DFT results

compound; functional; remark; result
Fd-3m Ge(110) on P-4m2 AlInAs2(100) [zincblende (110)]; r2SCAN+rVV10 with dielectric-dependent hybrid r2SCAN band edges; not checked against measurements; "valence-band offset (Ge minus AlInAs2) 0.84 eV; conduction-band offset (Ge minus AlInAs2) -0.14 eV"
film of Sn(100) [I41/amd] on LaBO3(011) [Pnma]; r2SCAN+rVV10 with HSE06 band edges; this method failed a lab check: a barrier's change between two metals on one substrate; "n-type barrier height 3.68 eV; p-type barrier height 3.06 eV"